DFT results

1. gas-phase reaction MgCp(tBu) → MgCp + tBu: ωB97M-V//PBE0-D3(BJ) (remark: not checked against measurements) BDE at 298 K 215.3 kJ/mol, ΔG_rxn at 298 K and 1 bar 166 kJ/mol, ΔG_rxn at 500 K and 1 bar 131 kJ/mol, ΔG_rxn at 700 K and 1 bar 96 kJ/mol
2. gas-phase reaction CdH → Cd + H: ωB97M-V//PBE0-D3(BJ) BDE at 298 K 84.9 kJ/mol, ΔG_rxn at 298 K and 1 bar 64 kJ/mol, ΔG_rxn at 500 K and 1 bar 49 kJ/mol, ΔG_rxn at 700 K and 1 bar 34 kJ/mol
3. the gas-phase reaction ZnHMe → ZnMe + H: PBE0-D3(BJ) BDE at 298 K 317.2 kJ/mol, entropy of reaction at 298 K and 1 bar 116 J/(mol K)
4. the gas-phase reaction SnH3(iBu) → SnH3 + iBu: r²SCAN-D4//PBE0-D3(BJ) BDE at 298 K 246.1 kJ/mol
5. gas-phase reaction SnCl2(OH)2 → SnCl2(OH) + OH: ωB97M-V//PBE0-D3(BJ) (remark: not checked against measurements) BDE at 298 K 357.7 kJ/mol, ΔG_rxn at 298 K and 1 bar 311 kJ/mol, ΔG_rxn at 500 K and 1 bar 279 kJ/mol, ΔG_rxn at 700 K and 1 bar 247 kJ/mol
6. gas-phase reaction Ir(MeCp)(CO)2 → Ir(MeCp)(CO) + CO: ωB97M(2)//PBE0-D3(BJ) (remark: not checked against measurements; a ground state's spin is unsure) BDE at 298 K 295.0 kJ/mol
7. gas-phase reaction GaH2(OMe) → GaH2 + OMe: PBE0-D3(BJ) (remark: not checked against measurements) BDE at 298 K 371.3 kJ/mol, entropy of reaction at 298 K and 1 bar 155 J/(mol K)
8. gas-phase reaction InMe2(NHiPr) → InMe2 + NHiPr: CCSD(T)//PBE0-D3(BJ) (remark: not checked against measurements) BDE at 298 K 300.4 kJ/mol
9. gas-phase reaction Cr(CO)5 → Cr(CO)4 + CO: ωB97M(2)//PBE0-D3(BJ) (remark: this method missed its lab check) BDE at 298 K 170.2 kJ/mol
10. gas-phase reaction GaCl(OH)2 → Ga(OH)2 + Cl: ωB97M(2)//PBE0-D3(BJ) (remark: not checked against measurements) BDE at 298 K 416.3 kJ/mol
11. the gas-phase reaction Si(SiH3)Cl3 → SiCl3 + SiH3: ωB97M-V//PBE0-D3(BJ) BDE at 298 K 328.2 kJ/mol, ΔG_rxn at 298 K and 1 bar 279 kJ/mol, ΔG_rxn at 500 K and 1 bar 245 kJ/mol, ΔG_rxn at 700 K and 1 bar 212 kJ/mol
12. gas-phase reaction GeMe3(OMe) → GeMe3 + OMe: CCSD(T)//PBE0-D3(BJ) (remark: not checked against measurements) BDE at 298 K 399.1 kJ/mol